{"formula": "an NbOI2-type monolayer of TaOF2", "case": "lowest form kept from a search in a 2×1 cell, on the polar form's lattice, space group Cmmm", "xc": "r2SCAN+rVV10", "remark": "not checked against measurements; it has no polar well; only roughly relaxed, and may have returned to the polar or another known form", "relative energy vs. the polar state [meV per 8-atom cell]": -14.00, "magnitude of the electrostatic potential step across it [V]": 0.00, "distance between the top and bottom atomic planes [angstrom]": 3.19}
{"formula": "an NbOI2-type monolayer of TaOClBr (Cl above, Br below)", "case": "in a form with no polar shift, on its own relaxed lattice", "xc": "DFT-PBEsol", "remark": "not checked against measurements; it has no polar well", "relative energy vs. the polar state [meV per 8-atom cell]": 0.01}